DFT results

Compound & Space group & Case & Functional & Result \\
\hline
Na2WO4 & Cmcm, no. 63 & - & optB88-vdW & effective mass of electrons 0.66 m0 \\
WMoTe4 & - & two-dimensional structure & RPBE & VBM depth below vacuum 4.67 eV \\
Sb2RuFeO6 & C2/m & at 10 GPa & PBE & electronic density of states near the Fermi level (within about 0.2 eV) 0.679 states/eV per atom; spin polarization near EF -45.15 % \\
Fe3CoB4 & Pm & - & PBE & electronic density of states near the Fermi level (within about 0.2 eV) 0.697 states/eV per atom; spin polarization near EF -71.16 %; largest local magnetic moment (spin contribution) 1.298 Bohr magnetons \\